compound & symmetry & method & result \\
\hline
RbTl2PuCl6 & P21/c & r2SCAN+U & formation energy -1.92 eV/atom \\
Li$_4$RhOsO$_6$ & C2 & r2SCAN meta-GGA & Neel temperature 14 K; mean field temperature 19 K; Curie Weiss temperature -3.8 K; magnon bandwidth 4.0 meV; fastest magnon speed 1.6 km/s; slowest magnon speed 0.70 km/s \\
Y2PtCu3Ge4 & P-4m2 & r2SCAN meta-GGA & elastic constant (C11) 158 GPa; elastic constant (C12) 79.0 GPa; elastic constant (C13) 101 GPa; elastic constant (C33) 173 GPa; elastic constant (C44) 33.3 GPa; elastic constant (C66) 41.6 GPa \\
Rb$_3$NpGe$_2$O$_8$ & C2/m & r2SCAN+U & other spins edge below the valence band top 0.35 eV; other spins edge above the conduction band bottom 0.72 eV \\
CsZnMnCl$_5$ & C2/c & r2SCAN+U+rVV10 & mean electron effective mass 0.54 m_e \\
C$_2$H$_4$Cl$_2$Pt & P-1 & r2SCAN+rVV10 & energy above hull 76 meV/atom; cohesive energy 4.00 eV/atom; density 4.07 g/cm³; formation energy with spin-orbit coupling -0.271 eV/atom \\
CaMnO$_3$ & Imma & r2SCAN+U shifted to the HSE06 gap & calculated onset above band gap 0.32 eV; onset of direct absorption at 10 per μm 2.75 eV; direct absorption at 589 nm 0.00 per μm; efficiency of an ideal solar cell 0.5 μm thick by direct absorption 8.7 % \\
Fe$_5$Co$_4$Ge & C2/m & r2SCAN meta-GGA & log moment slope with log volume 0.52; hydrostatic bulk modulus 188 GPa \\
CaIrZn$_3$ & Cmcm & r2SCAN meta-GGA & colour CIELAB (L*) 77; colour CIELAB (a*) 1; colour CIELAB (b*) 1; colour CIELAB (C*) 1 \\
Fe$_2$Se$_3$ & C2/m & r2SCAN meta-GGA & volume 19.7 Å³/atom \\
Fe$_3$Ni & I4/mmm & r2SCAN meta-GGA & field gradient Vzz (Ni) 1.79 ×10²¹ V/m²; field gradient's asymmetry (Ni) 0.00; quadrupole coupling size (Ni) 7.00 MHz; highest NQR line (Ni) 3.50 MHz \\
IrSbSe & P2$_1$/c & r2SCAN meta-GGA & distance to the next valence band 0.69 eV \\